According to HSE06, TiNiO$_3$ (space group R32, No. 155) (-4.5% (0001) biaxial strain) (remark: not the ground state) has a largest spin moment on one atom of 1.671 μB. Experimentally, unstrained TiNiO3 (trigonal, R-3) has an ordered moment of 2.2 μB (for Ni, 4.2 K). At the HSE06 level, SnSi$_5$N$_8$ (space group F$\bar{4}$3m, No. 216) shows a volume of 9.0 Å³ per atom.